First-principles data

We ran ωB97M-V/SMD//B3LYP-D4 on the intermediate in the aqueous cleavage of the B-O bond of B(OH)2-OSi(OH)3 (a cluster model of borosilicate glass) by acid hydrolysis with H3O⁺ (no further explicit waters, etchant at 1 mol/L, associative path; at this point: adduct) and found that its B-O Wiberg bond order (bond to the leaving group) is 0.46, its intrinsic atomic orbital charge on the central B is 0.96 e and its intrinsic atomic orbital charge on the leaving O is -0.76 e.
When Mn substituting for Sc at the Σ5 (310)[001] symmetric tilt grain boundary in L12 Al₃Sc (0.95 solute atoms/nm²) is calculated with PBEsol, the magnetic moment of the Mn solute is 2.90 μB.